Calculated properties

According to HSE06 on r²SCAN geometries, an O atom (bonded to 1 In and 2 Ga; 3.76 Å from the defect) at an O vacancy (charge +2; the missing O was bonded to 2 In and 2 Zn; nearest metals Zn at 2.0 Å, In at 2.2 Å, In at 2.5 Å, Zn at 2.6 Å and Ga at 3.1 Å) in InGaZnO₄ in the amorphous phase (remark: such values missed their lab check; a learned potential made the glass; includes a lasting rearrangement of the glass) has a quadrupole coupling C_Q of ¹⁷O of 5.22 MHz.